{"formula": "MnTiO₃-II", "case": "vanadium substitutional on Ti, 1/8 substitution", "xc": "GGA-PBEsol", "length of lattice vector a [Å]": 5.091, "length of lattice vector c [Å]": 13.79, "average distance from the dopant site to its 6 nearest neighbors [Å]": 1.970, "atomic volume change ΔΩ/Ω0 [%]": -0.716}
{"formula": "Si₄CGe₃", "sg": "R3m, rhombohedral", "xc": "GFN1-xTB (tight binding)", "electronic density of states near the Fermi level (within about 0.4 eV) [states/eV per atom]": 0.099}
{"formula": "(001)-oriented B20 NiSi surface", "sg": "P2₁3, cubic", "case": "6.7 Å thick", "xc": "r²SCAN", "remark": "doubtful: it includes the strain energy of another functional's geometry", "surface energy per unit area [J m⁻²]": 0.97}
{"formula": "luzonite Al₀.₂₅Ga₀.₇₅As", "xc": "r²SCAN", "calculated max. energy gap near EF [eV]": 1.300, "calculated gap between the highest occupied and lowest unoccupied levels [eV]": 1.300, "experiment": "Al0.25Ga0.75As (alloy, F-43m): band gap = 1.81 eV (film, 300 K, direct, reflectivity)"}
{"formula": "CoNiGeSi", "sg": "P2₁, monoclinic", "xc": "DFT-LDA", "electronic density of states near the Fermi level (within about 0.2 eV) [states/eV per atom]": 0.479}
{"formula": "Zn3S2Se", "sg": "P3m1", "case": "(11-20) surface, 7.7 Å film", "xc": "HSEsol", "calculated E_gap [eV]": 3.38}
{"formula": "W", "case": "film, in (001) orientation,, about 8 Å thick, with indium in place of the outermost tungsten", "xc": "PBE+rVV10L", "electronic density of states near the Fermi level (within about 0.2 eV) [states/eV per atom]": 0.574}
{"formula": "gallium aluminum nitride (GaAl₂N₃)", "sg": "Cmc2₁, orthorhombic", "case": "neutral Al antisite on the Ga site, 24-atom simulation cell, with respect to the elemental phases", "xc": "MACE-MPA-0 (machine-learned potential)", "defect formation enthalpy ΔHf [eV]": -1.85}
{"formula": "Hf2Nb4C5", "sg": "C2", "xc": "GGA-PBE", "length of lattice vector a [Å]": 5.574, "cell parameter along the b axis [Å]": 9.573, "length of lattice vector c [Å]": 5.570, "volumetric mass density [g/cm3]": 9.376, "mean nearest-neighbor separation [Å]": 2.170, "β (conventional cell) [deg]": 110.0}
{"formula": "hafnium platinum germanide (HfPtGe₂)", "sg": "Pmn2₁, orthorhombic", "case": "(100) facet, 3.8 Å thick", "xc": "r²SCAN", "ionization energy [eV]": 4.29}
{"formula": "magnesium tin lead oxide (Mg₄SnPbO₈)", "sg": "F4̄3m, cubic", "xc": "SevenNet-l3i5 (machine-learned potential)", "polycrystalline shear wave velocity [km/s]": 3.046, "Debye temperature (elastic) [K]": 443.0}
{"formula": "ordered Ta₀.₂₅Nb₀.₇₅N", "sg": "P6̄m2, hexagonal", "case": "neutral Ta antisite on the Nb site (site 2 of 2), 32-atom simulation cell, with respect to the elemental phases", "xc": "MS2", "remark": "doubtful: it includes the strain energy of another functional's geometry", "defect formation enthalpy ΔHf [eV]": 0.23}
{"formula": "(110)-oriented zinc-blende SnC surface", "sg": "F4̄3m, cubic", "case": "7.1 Å film with H-terminated surfaces", "xc": "HSE06+D3(BJ)", "calculated E_gap [eV]": 2.96}
{"formula": "Hf3MoN4", "sg": "Pmn21", "xc": "PET-OMat-S (machine-learned potential)", "atomic volume [Å^3/atom]": 11.4}
{"formula": "(100)-oriented orthorhombic PtSi surface", "sg": "Pnma, orthorhombic", "case": "8.5 Å thick", "xc": "GGA-PBE", "mean nearest-neighbor separation [Å]": 2.400, "film thickness (nucleus to nucleus) [Å]": 7.449, "minimum distance between any two atoms [Å]": 2.362}
{"formula": "hafnium oxide (HfO₂)", "sg": "P4₂/nmc, tetragonal", "case": "(100) facet, 3.6 Å thick", "xc": "r²SCAN", "ionization energy [eV]": 6.47}
{"formula": "ScAlCO", "sg": "R3̄m, rhombohedral", "case": "As substitutional on C, 1/8 substitution", "xc": "PET-OMAD-S (machine-learned potential)", "substitution energy E_sub [eV]": 0.87}
{"formula": "ordered Mg₀.₄Zn₀.₆O", "sg": "R3m, rhombohedral", "case": "Ga substitutional on Zn (site 2 of 3), 1/9 substitution", "xc": "GGA-PBE", "calculated max. energy gap near EF [eV]": 0.872, "calculated gap between the highest occupied and lowest unoccupied levels [eV]": 0.000, "experiment": "Mg0.4Zn0.6O (alloy, wurtzite, P63mc): optical gap = 4.35 eV (film, 298 K, approximate, excitonic absorption edge, barrier layers, optical transmittance)"}
{"formula": "Hg₃SeTe₂", "sg": "P3m1, trigonal", "case": "As substitutional on Se, 1/4 substitution", "xc": "rev-vdW-DF2", "remark": "doubtful: it includes the strain energy of another functional's geometry", "substitution energy E_sub [eV]": 0.96}
{"formula": "Co-Pt-Ni compound CoPtNi", "sg": "P4/nmm, tetragonal", "xc": "PET-OMat-S (machine-learned potential)", "atomic volume [Å^3/atom]": 12.6}
{"formula": "niobium molybdenum sulfide (NbMoS₄)", "sg": "P6̄m2, hexagonal", "case": "neutral S vacancy defect (next to 3 Mo), 24-atom simulation cell, with respect to the elemental phases", "xc": "PET-MAD-S 1.6 (machine-learned potential)", "remark": "doubtful: it includes the strain energy of another functional's geometry", "defect formation enthalpy ΔHf [eV]": 3.08}
{"formula": "CrTiN2", "sg": "R-3m", "case": "Ta substituting for Ti, 1 in 7", "xc": "PET-OMat-S (machine-learned potential)", "substitution energy E_sub [eV]": 1.41}
{"formula": "cubic MnZrF₆", "case": "Nb substitutional on Zr, 1/4 substitution", "xc": "GGA-PBEsol", "net μ_spin per cell [μ_B]": 21, "largest atomic spin magnetic moment [μ_B]": 4.568}
{"formula": "(112̄0)-oriented ordered FeSe₀.₅Te₀.₅ surface", "sg": "P6̄m2, hexagonal", "case": "6.0 Å thick", "xc": "WC", "remark": "doubtful: it includes the strain energy of another functional's geometry", "surface energy per unit area [J m⁻²]": 0.87}
{"formula": "ordered In₀.₅Al₀.₅N", "sg": "P3m1, trigonal", "case": "O substitutional on N (next to 1 Al and 3 In), with 25% oxygen and +1% equibiaxial strain parallel to (0001) in the ordered crystal's frame", "xc": "GGA-PBEsol", "length of lattice vector a [Å]": 3.340, "length of lattice vector c [Å]": 5.556, "average distance from the dopant site to its 4 nearest neighbors [Å]": 2.138, "atomic volume change ΔΩ/Ω0 [%]": 2.756}
{"formula": "HfSTe", "sg": "P3m1", "case": "sheet, 2 layers", "xc": "DFT-LDA", "electronic density of states near the Fermi level (within about 0.2 eV) [states/eV per atom]": 0.241}
{"formula": "Mg2CdO3", "sg": "C2/m", "case": "(100) surface, 13.2 Å film", "xc": "GGA-PBEsol", "surface energy per unit area [J m⁻²]": 0.69}
{"formula": "WMo₃S₂Te₆", "sg": "P6̄m2, hexagonal", "case": "I substitutional on S, 1/6 substitution", "xc": "GGA-PBEsol", "remark": "doubtful", "net μ_spin per cell [μ_B]": 0.001, "largest atomic spin magnetic moment [μ_B]": 0.000}
{"formula": "(010)-oriented Cd₃SSeTe surface", "sg": "Imm2, orthorhombic", "case": "8.9 Å thick", "xc": "PW91", "remark": "doubtful: it includes the strain energy of another functional's geometry", "surface energy per unit area [J m⁻²]": 0.25}
{"formula": "Sc4InAlBN7", "sg": "Cm", "xc": "GGA-PBE", "remark": "doubtful: the cell and its end members may not have kept one structure", "E_mix (ref. Sc₄InAl₂N₇ and Sc₄InB₂N₇, both Cm) [meV atom⁻¹]": 91.37}
{"formula": "W-Mo compound WMo₂", "sg": "P3̄m1, trigonal", "case": "(101̄0) facet, 7.6 Å thick", "xc": "DFT-LDA", "mean nearest-neighbor separation [Å]": 2.556, "film thickness (nucleus to nucleus) [Å]": 6.038, "minimum distance between any two atoms [Å]": 2.520}
{"formula": "GeBiSbSe₄", "sg": "R3m, rhombohedral", "case": "neutral Se vacancy defect (next to 3 Bi and 3 Ge), 28-atom simulation cell, with respect to the elemental phases", "xc": "DFT-LDA", "remark": "doubtful: it includes the strain energy of another functional's geometry", "defect formation enthalpy ΔHf [eV]": 1.89}